At the CCSD(T) with measured sublimation enthalpies level, the reaction Rh(hfac)(CO)2(g) + 1/2 N2H4(g) → Rh(s) + 2 CF3CHO(g) + HCN(g) + 2 CO(g) (hfac: hexafluoroacetylacetonate) shows a change in enthalpy on reaction, ΔH, at 298 K of 1.87 eV.

According to r²SCAN on r²SCAN+rVV10 geometries, a surface O atom (bonded to H and 2 La; accepting an H bond from O; level with the adsorbate-free surface's top heavy atom) beside the adsorbed product of the step O-H* + O-AlEt2* → (O)2AlEt* + C2H6 (earlier: AlEt3 monomer binds at O-H and loses Et as C2H6) on hexagonal La2O3(0001) hydroxylated to 10.0 OH groups/nm² (coverage 0.83 × 10¹⁴ cm⁻²) (remark: one of several forms of this termination; the surface is metastable, as it has a lower form; the product may have lower forms) has a Bader effective charge of oxygen in the ground state of -1.34 e.

At the HSE06 level, N on Si's site near the interface of pseudomorphic Si0.75Ge0.25 on Si(001) (3.1 Å into the Si0.75Ge0.25 from interface 1, at a site bonded to 4 Si, Fermi level at the VBM of Si0.75Ge0.25, against N2 molecules and Si) (remark: one site in one model; not checked against measurements) shows an E_f (q = +1) of 1.47 eV, an E_f (q = 0) of 1.57 eV and an E_f (q = -1) of 2.16 eV.

According to rev-vdW-DF2, SiH2Cl2 on Si-terminated Mo3Si(110) with 7.4 Br atoms per nm² preadsorbed (1.35 nm² surface supercell) (remark: this method missed its lab check on clean surfaces; an adsorbed state may be short-lived; it binds differently on the clean surface) has a coverage-induced change in adsorption energy from the clean surface (positive if weaker) of 1.26 eV.

At the r²SCAN+rVV10 with HSE06 band edges level, selenium-site chlorine (ClSe) in paraguanajuatite (Bi2Se3) (Wyckoff 6c, CN = 3 (Bi), d_avg = 2.85 Å, growth conditions minimizing the formation energy, with μ_Cl − μ_Cl(element) = -1.72 eV and μ_Se − μ_Se(element) = -0.73 eV) (remark: not checked against measurements) shows a formation energy in the +1 charge state with the Fermi level at the valence band maximum of -0.40 eV and a defect formation energy E^f for a mid-gap Fermi level of 0.01 eV.

At the r²SCAN+rVV10 level, the removal of one surface atom as CBr(g) on diamond(100)-(2×1), with one H on each dimer atom, after replacing 4.0 H per nm² by Br (surface unit cell of 1.01 nm²) (remark: not checked against measurements; an upper bound) shows an energy cost of removal at the easiest site found, with any ligands abstracted from the surface of 9.39 eV.

According to r2SCAN, wurtzite Al0.67Sc0.33N with 4.17% Ca and 4.17% Hf on the cation sublattice (cell relaxed to zero stress, single Al28Sc16Hf2Ca2N48 SQS, all units switched together via the layered hexagonal phase) (remark: not checked against measurements) has a ΔEsw (switching barrier) of 74.1 meV per formula unit, a ΔE between final and initial polarization states, E_final − E_initial, with dopants kept on their original sites of 12.5 meV per formula unit and a spontaneous polarization Ps (half the switched charge along c) of 104.7 μC/cm².

At the ωB97M-V with measured sublimation enthalpies level, the reaction RuCl4(g) + 2 [Al(CH3)2Cl]2(g) → Ru(s) + 4 Al(CH3)Cl2(g) + 4 CH3(g) (remark: this method missed its lab check) shows a change in enthalpy on reaction, ΔH, at 298 K of 2.52 eV.

At the RPBE//rev-vdW-DF2 level, the reaction Ir(Me-amd)(CO)2* → Ir(CO)2* + Me-amd* on Ir(111) precovered with 5.6 NH per nm² (1.61 nm² cell, Me-amd: N,N'-dimethylacetamidinate) (remark: the layer has a lower arrangement that the search missed; the layer rearranges into a higher form than its reference, and a lower one may exist; the search may have missed a lower arrangement of the layer; the reactant is unbound in this method, so this means little) shows an activation energy (Ea) relative to the adsorbed reactant state of 0.28 eV.

According to r²SCAN+rVV10 on rescaled rev-vdW-DF2 geometries, Sc-substituted IrAl(110) (one Al replaced in the terminating Al/Ir plane) (remark: the same calculation in rev-vdW-DF2 missed its lab check on pure metals) has a substitution energy E_sub (Sc on the Al site, elemental solid reference states) of -0.57 eV and a segregation energy E_seg with respect to the same type of site at a depth of 4.4 Å (negative if this site is favoured) of -0.62 eV.

According to r²SCAN molecular dynamics, one impact of a neutral 25 eV H atom on NH2- and NH-terminated a-Si3N4 (rearranged structure) (perpendicular impact, aimed 1.12 Å laterally from a N atom lying 4.2 Å beneath the top and 0.41 Å from a Si atom 5.2 Å beneath the top, 0 K slab) (remark: not checked against measurements; the slab is thin for this impact; one trajectory, not a mean; a learned potential made the glass) has a final count N_broken of broken slab bonds of 0.00.

According to LAK on r²SCAN geometries, an O atom (bonded to 3 In and 1 Ga; 3.95 Å from the defect) at interstitial H (charge -1; as a hydroxyl; nearest metals Ga at 2.4 Å, In at 2.5 Å, In at 2.7 Å, In at 2.9 Å and In at 3.0 Å) in amorphous In-Ga oxide (In:Ga = 2:1) (remark: such values missed their lab check; a learned potential made the glass; the structure isn't a minimum in HSE06; it may ionize in a larger cell; metals trap two of the electrons, and in HSE06 such forms are almost never as stable as charge +1) has a ¹⁷O QCC (C_Q) of -2.11 MHz.

At the r2SCAN level, an O atom (bonded to 1 In and 3 Ga; 3.67 Å from the defect) at interstitial H (charge -1; as a hydroxyl; nearest metals Ga at 2.3 Å, In at 2.7 Å, In at 2.8 Å, In at 3.1 Å and Ga at 3.2 Å) in a-InGaZnO (In:Ga:Zn = 2:3:1) (remark: not checked against measurements; a learned potential made the glass; it may ionize in a larger cell; metals trap two of the electrons, and in HSE06 such forms are almost never as stable as charge +1; without the cell's charged background, about 0.2 eV higher per unit of positive charge; with the core hole its sign may differ) shows an initial-state O 1s binding energy relative to the average for oxygen in the defect-free film of 0.62 eV and an O 1s binding energy shift without final-state effects, relative to the same atom in the absence of the defect of 0.11 eV.

According to ωB97X-D3(BJ), the gas-phase ligand exchange Nb(CH3)3F2 + Al(CH3)3 → Nb(CH3)4F + Al(CH3)2F has a length of the newly formed Nb–C bond in the first product of 2.16 angstrom, a Nb-C Mayer BO (bond formed, product 1) of 1.08, a Hirshfeld partial charge on the Nb atom of the first product of 0.89 e, a newly formed Al–F bond distance in product 2 of 1.67 angstrom, a Mayer bond order between the newly bonded Al and F atoms in the second product of 1.06 and a Hirshfeld charge on Al in the second product of 0.65 e.

At the transition-state theory on r²SCAN+rVV10 level, the reaction Si-H + HCl → Si-Cl + H2 of one molecule with one Si-H bond in hydrogenated amorphous SiCN with 21 atomic percent hydrogen (simulated as Si46N32C26H28) (attack at Si with 1 H, 1 N and 2 C nearest neighbors, breaking a typical 1.49 Å bond to H, itself attached to 1 Si) (remark: not checked against measurements; the glass is a bond-switching model; other bonds change too; no tunnelling or back reaction) shows a log10 of the pre-exponential factor in s⁻¹ at 25 °C, including the zero-point contribution of 13.1, a log10 of the pre-exponential factor in s⁻¹ at 400 °C, including the zero-point contribution of 12.8 and a log10 of the pre-exponential factor in s⁻¹ at 900 °C, including the zero-point contribution of 12.8.

At the LAK on r²SCAN geometries level, an O atom (bonded to 2 In and 2 Ga; 2.59 Å from the defect) at an O vacancy holding one H (charge +1; as H on metal; the missing O was bonded to 2 In, 1 Ga and 1 Zn; nearest metals Ga at 1.8 Å, Zn at 2.1 Å, In at 2.2 Å, In at 2.5 Å and In at 3.4 Å) in amorphous In-Ga-Zn oxide (In:Ga:Zn = 3:2:1) (remark: such values missed their lab check; a learned potential made the glass) shows a ¹⁷O QCC (C_Q) of -1.90 MHz.

At the r²SCAN on r²SCAN+rVV10 geometries level, one CO molecule in a-GeSe2 (remark: not checked against measurements; a learned potential made the glass; in some cells a lower path may be missing, or counted from a lower form of the glass, or one of the path's saddles is unconfirmed, so the barrier may be too low, or what the saddle joins is unconfirmed, or the top is approximate, as no saddle converged) shows a median of ETS − E_min for diffusion over 5 cells (TS: highest point of the easiest path through the glass, min: lowest-energy site) of 0.75 eV.

At the RPBE//rev-vdW-DF2 level, the reaction CH2C(C)CH* → CH2CC* + CH* on Al/Ru-terminated RuAl(110) shows an activation energy (Ea) relative to the adsorbed reactant state of 0.48 eV.

According to HSE06, Mg on Hf's site next to S on O's site in monoclinic HfO2 in P21/c (charge -1, spin 1/2, on the O site with 3 Hf at a mean 2.08 Å, about C1 symmetry) (remark: this charge is never the stable one) has a spin population summed over all Hf atoms of 0.04 electrons, a spin population summed over all Mg atoms of 0.01 electrons, a spin population summed over all O atoms of 0.46 electrons and a spin population summed over all S atoms of 0.49 electrons.

At the LAK on r²SCAN geometries level, an O atom (bonded to 4 Zn; 3.77 Å from the defect) at an O vacancy (charge +2; the missing O was bonded to 4 Zn; nearest metals Zn at 2.0 Å, Zn at 2.2 Å, Zn at 2.6 Å, Zn at 2.9 Å and Zn at 3.3 Å) in amorphous Ga-Zn oxide (Ga:Zn = 1:5) (remark: such values missed their lab check; a learned potential made the glass; the sign means little, as η is near 1) shows a ¹⁷O QCC (C_Q) of -1.39 MHz.

At the r²SCAN ΔSCF on r²SCAN+rVV10 geometries level, a surface Mo atom (bonded to 10 Mo, and to Cl of the adsorbate; level with the adsorbate-free surface's top heavy atom; one of 3 alike) beside reacted SiH3Cl (split into SiH2 (on Mo), H (on Mo) and Cl (on Mo)) on bare Mo(110) (coverage 0.89 per nm²) (remark: its lab check passed, but had no case like this; other products may be lower) shows a Mo 3d5/2 core-level binding energy relative to EF (calibrated against one experimental peak) of 227.73 eV, a Mo 3d5/2 core-level shift with respect to the substrate line of -0.17 eV, an initial-state contribution to the substrate-referenced molybdenum 3d5/2 binding-energy shift of 0.00 eV and a final-state contribution to the Mo 3d5/2 core-level shift relative to the substrate peak of -0.17 eV.

According to HSE06, a missing oxygen atom with 2 added hydrogen atoms near the interface of HfO2/SiO2 on Si0.75Ge0.25(001) strained to the lattice of Si (1.3 Å deep in amorphous SiO2, taking interface 1, its contact with the top (001) face of Si0.75Ge0.25, as the origin) (remark: one site in one model; not checked against measurements) has a binding energy (positive if bound) relative to 2 separate atoms of interstitial H 1.2 Å into the amorphous SiO2 (Fermi level at the VBM of Si0.75Ge0.25) of 2.21 eV, a binding energy (positive if bound) relative to 2 separate atoms of interstitial H 1.2 Å into the amorphous SiO2 (Fermi level at mid-gap of Si0.75Ge0.25) of 1.30 eV and a binding energy (positive if bound) relative to 2 separate atoms of interstitial H 1.2 Å into the amorphous SiO2 (Fermi level at the CBM of Si0.75Ge0.25) of 0.38 eV.

At the r²SCAN-D4/SMD//B3LYP-D4 with no outer waters level, the aqueous half-reaction [GeCl2(OH)2(H2O)] + 2 H⁺ + 2 e⁻ ⇌ [GeCl2(H2O)] + 2 H2O (remark: the same calculation in ωB97M-V/SMD missed its lab check; the method's mean absolute error on like measurements is 0.26 V) shows a standard reduction potential vs. SHE of -0.09 V.

At the r2SCAN level, substitutional Sb on a threefold-coordinated C site with three Si neighbors near the 4H-SiC/SiO2 interface (polar faces) (distance from interface 2 1.0 Å, within 4H-SiC, (000-1) C-face in contact with SiO2) (remark: one site in one model; its depth differs with its charge; the same calculation in HSE06 missed its lab check) shows a trap energy ET − EV for the +1/0 transition, with EV of 4H-SiC of 0.28 eV.